Calculations on aqueous [Ta(C3H4O3)(OH)4]⁻ (distorted octahedral, singlet, ligand bound by 1 alcohol O and 1 carboxyl O; ligand, in any protonation state: L-lactate) with B3LYP-D4/C-PCM with no outer waters yield a highest harmonic frequency of 3832 1/cm. With B3LYP-D4/C-PCM with no outer waters, we obtain for [BiBr(H2O)7]²⁺(aq) (dodecahedral, S = 0) a highest harmonic frequency of 3830 1/cm.